Calculated properties

crystal	case	method	Δz(GaH, t = 10.3 fs) [angstrom]	Δz(GaH, t = 22.3 fs) [angstrom]	Δz(GaH, t = 35.8 fs) [angstrom]	Δz(GaH, t = 58.3 fs) [angstrom]	Δz(GaH, t = 97.3 fs) [angstrom]
GaN(0001), with H on three in four of the top Ga atoms	recoil ejection of GaH from the surface, kick along the outward normal to the group GaH as a whole, which has 3 Ga-N bonds to the surface and whose Ga lies 1.55 Å below the highest atom, 1.05 nm² cell at 0 K, one trajectory after a recoil of 9.915 eV	r²SCAN molecular dynamics	0.520	1.05	1.51	2.00	2.51